Computed values

* InBiS2 in R3m: MN15-L (remark: doubtful) electron effective mass m* 0.40 m₀
* SrGe4Se5 in Immm: GGA-PBEsol electron effective mass m* 0.12 m₀
* Be2CdZn2Te5 in R3m: GGA-PBEsol electron effective mass m* 0.12 m₀
* ordered Cd0.75Hg0.25S0.25Se0.5Te0.25 in Cm: r²SCAN electron effective mass m* 0.07 m₀
* LaZnPO in R-3m: GGA-PBEsol electron effective mass m* 0.25 m₀
* HfZr2GeC4 in P3m1: GGA-PBEsol electron effective mass m* 0.51 m₀
* ordered CuBS1.5Se0.5 in C2: PBEsol+D3(BJ) electron effective mass m* 0.47 m₀
* Ba2SiF8 in C2/m: PBEsol+D3 electron effective mass m* 0.55 m₀
* Mg2CdC3N6 in C2/m: r²SCAN (remark: doubtful) electron effective mass m* 1.06 m₀
* ordered GeS0.25Se0.5Te0.25 in C2/m: r²SCAN (remark: doubtful: the gap is so narrow that the bands may be inverted) electron effective mass m* 0.09 m₀
* SrCd2O3 in Immm: r2SCAN+D4 electron effective mass m* 0.24 m₀
* Ga2AlBN4 in P-42m: r²SCAN electron effective mass m* 0.29 m₀
* ordered Cd0.5Zn0.5S0.75Se0.25 in Cmm2: GGA-PBEsol electron effective mass m* 0.12 m₀
* Sb4Se3 in Pnma: HSE06+D3(BJ) electron effective mass m* 0.34 m₀
* K2ScSbS4 in P2/m: HLE17 (remark: doubtful) electron effective mass m* 1.43 m₀
* Bi3O4Br in P4/mmm: PBEsol+D3 electron effective mass m* 0.26 m₀
* Al2CO in I-42d: SCAN+rVV10 electron effective mass m* 0.37 m₀
* Sb3InSe2S2Te2 in Cm: LDA (remark: doubtful) electron effective mass m* 0.16 m₀
* Sr2ZnSeO6 in Fm-3m: mBJ electron effective mass m* 0.34 m₀
* ordered SnPtS1.5Se2.5 in Pm: rVV10 (remark: doubtful) electron effective mass m* 0.76 m₀
* HfSi3C4 in R3m: LAK electron effective mass m* 0.78 m₀
* Pb4HgS5 in R-3m: r²SCAN (remark: doubtful) electron effective mass m* 0.25 m₀
* Cs2SeI4 in I4/mmm: LDA electron effective mass m* 0.41 m₀
* KRhSe2 in R-3m: mBJ electron effective mass m* 0.45 m₀
* CdMg4S4Se in I-4m2: GGA-PBEsol electron effective mass m* 0.23 m₀
* La5AgS8 in F-43m: TASK electron effective mass m* 0.90 m₀
* Li2PbSe3 in Imm2: LAK electron effective mass m* 0.35 m₀
* Mg2GeSe4 in I-42m: r²SCAN electron effective mass m* 0.74 m₀
* ordered Cd0.75Zn0.25Se0.5Te0.5 in Amm2: GGA-PBEsol electron effective mass m* 0.05 m₀
* YIn2GaN4 in P3m1: r²SCAN electron effective mass m* 0.14 m₀
* ZrTiSnS6 in P3m1: LDA electron effective mass m* 0.75 m₀
* CsAcSe2 in P63/mmc: GGA-PBEsol electron effective mass m* 0.53 m₀